First-principles data

compound; symmetry; case; theory; formation energy of a pair of neighbouring anti-site defects [eV]
Sr3Fe3NbSi2O14; P321; Fe_Nb + Nb_Fe antisite pair, charge: 0; r2SCAN+U; 0.58
LiEu4B3N6; Im-3m; Eu and Li on each other's sites, charge: 0; r²SCAN; 1.25
MoRu3 intermetallic; P-6m2; Mo_Ru + Ru_Mo antisite pair, charge: 0; r²SCAN; -0.90
Ni7Ge (nickel germanide); Fm-3m; Ge_Ni + Ni_Ge antisite pair, charge: 0; r²SCAN; 0.36
Ba2YGaS5; P-1; Ba and Y on each other's sites, charge: 0; r2SCAN+rVV10; 1.68
ordered GaAs0.75P0.25; P-43m; As_Ga + Ga_As antisite pair, charge: 0; r²SCAN; 2.78
Sr5Bi3 intermetallic; P63/mcm; Bi_Sr + Sr_Bi antisite pair, charge: 0; r2SCAN+rVV10; 5.46
SmMgPt; P-62m, #189; single Mg ↔ Sm site swap, charge: 0; r²SCAN; 1.01